Computed values

## a shorted capacitor of polar (Pca21) Hf0.5Zr0.5O2 (001) between Ti-ended TiN(111) electrodes, 8 cation planes thick, ordered alloy, rock-salt TiN strained to fit the film, abrupt single-domain model, polarization counted from cubic fluorite, polarized from bottom to top, with one added H atom between cation planes 6 and 7 from the bottom, one per 79 Å², neutral cell, planes counted from the interface that the polarization points away from
r2SCAN+rVV10 results
remark: not checked against measurements; the film became distorted at an interface
energy shift of the bands in cation layer 1 upon defect formation (E_F set to zero): -0.01 eV
energy shift of the bands in cation layer 2 upon defect formation (E_F set to zero): -0.03 eV
energy shift of the bands in cation layer 3 upon defect formation (E_F set to zero): -0.04 eV
energy shift of the bands in cation layer 4 upon defect formation (E_F set to zero): -0.05 eV
energy shift of the bands in cation layer 5 upon defect formation (E_F set to zero): -0.07 eV
energy shift of the bands in cation layer 6 upon defect formation (E_F set to zero): -0.12 eV

## Pca2_1 HfO₂(001) ferroelectric capacitor with Si-terminated MoSi₂(001) electrodes under short-circuit boundary conditions, 8 cation planes thick, tetragonal MoSi2 strained to fit the film, abrupt single-domain model, polarization counted from cubic fluorite, polarized from bottom to top, with one O moved from the film's outermost layer into the electrode at the top interface, one per 52 Å², neutral cell, planes counted from the interface that the polarization points away from
r2SCAN+rVV10 results
remark: not checked against measurements
energy shift of the bands in cation layer 1 upon defect formation (E_F set to zero): -0.12 eV
energy shift of the bands in cation layer 2 upon defect formation (E_F set to zero): -0.25 eV
energy shift of the bands in cation layer 3 upon defect formation (E_F set to zero): -0.35 eV
energy shift of the bands in cation layer 4 upon defect formation (E_F set to zero): -0.45 eV
energy shift of the bands in cation layer 5 upon defect formation (E_F set to zero): -0.54 eV
energy shift of the bands in cation layer 6 upon defect formation (E_F set to zero): -0.62 eV

## a shorted capacitor of polar (Pca21) Hf0.5Zr0.5O2 (001) between W(110) electrodes, 8 cation planes thick, ordered alloy, bcc W strained to fit the film, abrupt single-domain model, polarization counted from cubic fluorite, polarized from bottom to top, with one added O atom in the top electrode, one per 79 Å², neutral cell, planes counted from the interface that the polarization points away from
r2SCAN+rVV10 results
remark: not checked against measurements
energy shift of the bands in cation layer 1 upon defect formation (E_F set to zero): 0.00 eV
energy shift of the bands in cation layer 2 upon defect formation (E_F set to zero): 0.00 eV
energy shift of the bands in cation layer 3 upon defect formation (E_F set to zero): 0.00 eV
energy shift of the bands in cation layer 4 upon defect formation (E_F set to zero): 0.00 eV
energy shift of the bands in cation layer 5 upon defect formation (E_F set to zero): 0.00 eV
energy shift of the bands in cation layer 6 upon defect formation (E_F set to zero): -0.01 eV

## Pca2_1 HfO₂(001) ferroelectric capacitor with Si-terminated WSi₂(001) electrodes under short-circuit boundary conditions, 8 cation planes thick, tetragonal WSi2 strained to fit the film, abrupt single-domain model, polarization counted from cubic fluorite, polarized from bottom to top, with one O moved from the film's outermost layer into the electrode at the top interface, one per 52 Å², neutral cell, planes counted from the interface that the polarization points away from
r2SCAN+rVV10 results
remark: not checked against measurements
energy shift of the bands in cation layer 1 upon defect formation (E_F set to zero): -0.14 eV
energy shift of the bands in cation layer 2 upon defect formation (E_F set to zero): -0.27 eV
energy shift of the bands in cation layer 3 upon defect formation (E_F set to zero): -0.38 eV
energy shift of the bands in cation layer 4 upon defect formation (E_F set to zero): -0.50 eV
energy shift of the bands in cation layer 5 upon defect formation (E_F set to zero): -0.59 eV
energy shift of the bands in cation layer 6 upon defect formation (E_F set to zero): -0.69 eV